Q: What does HSE06 give for Hf6Nb2CrIn3 in Cmmm, orthorhombic?
A: The formation energy is -0.1 eV per atom.

Task: estimate the PET-OMat-S (machine-learned potential) result for CaPdGa2Si in Imm2.
Answer: bulk modulus 73 GPa